DFT results

## orthorhombic InB5N3P3 (space group Amm2)
DFT-LDA results
directional harmonic mean hole mass ⟨1/m_h*⟩⁻¹: 0.102 m₀

## orthorhombic GeO2 (space group Ima2)
GGA-PBEsol results
remark: doubtful
directional harmonic mean hole mass ⟨1/m_h*⟩⁻¹: 5.001 m₀